First-principles data

Q: What does RPBE give for a substitutional La impurity at the Hf site ($\mathrm{La_{Hf}}$) (4-fold site) in Hf$_3$TiO$_8$ in Fmm2 (1-in-6 replacement)?
A: The total spin moment m$_s$ of the cell is 0.999 μB and the maximum atom-resolved spin moment is 0.140 μB.

Task: estimate the GGA-PBEsol result for a neutral B interstitial in L11 NiCu in R-3m (32-atom cell) (remark: doubtful).
Answer: total spin moment m$_s$ of the cell 1.006 μB

Q: What does GGA-PBEsol give for a substitutional Au impurity at the Zn site ($\mathrm{Au_{Zn}}$) in MgZnTe$_2$ in P-4m2 (1-in-8 replacement) (remark: doubtful: the moment doesn't fit the electron count, so bands are partly filled on this k-mesh)?
A: The total spin moment m$_s$ of the cell is 0.622 μB and the maximum atom-resolved spin moment is 0.077 μB.

Q: What does GGA-PBE give for a substitutional P atom ($\mathrm{P_{C}}$) in a sheet of C (carbon) (12.5% P substitution) (remark: doubtful: the moment doesn't fit the electron count, so bands are partly filled on this k-mesh)?
A: The total spin moment m$_s$ of the cell is 0.755 μB and the maximum atom-resolved spin moment is 0.080 μB.

Task: estimate the GGA-PBEsol result for a neutral missing O atom ($\mathrm{v_{O}}$) (next to 2 Ti) in BaTiO$_3$ (barium titanate) in Pm (30-site supercell) (remark: doubtful: the moment doesn't fit the electron count, so bands are partly filled on this k-mesh).
Answer: total spin moment m$_s$ of the cell 1.359 μB and maximum atom-resolved spin moment 0.161 μB

Task: estimate the optB88-vdW result for neutral F in an interstitial position ($\mathrm{F_{i}}$) in NaLi$_3$S$_2$ in Fd-3m (24-site supercell).
Answer: total spin moment m$_s$ of the cell 0.997 μB and maximum atom-resolved spin moment 0.150 μB

Q: What does AM05 give for a neutral missing Na atom ($\mathrm{v_{Na}}$) (10-fold site) in Ag$_3$Na$_5$O$_4$ in I4/mmm (24-site supercell)?
A: The total spin moment m$_s$ of the cell is 0.991 μB and the maximum atom-resolved spin moment is 0.210 μB.

Q: What does GGA-PBE give for a substitutional C impurity at the N site ($\mathrm{C_{N}}$) in Ge$_3$N$_4$ (germanium nitride) in I-43d (12.5% C substitution) (remark: doubtful: the moment doesn't fit the electron count, so bands are partly filled on this k-mesh)?
A: The total spin moment m$_s$ of the cell is 0.667 μB and the maximum atom-resolved spin moment is 0.255 μB.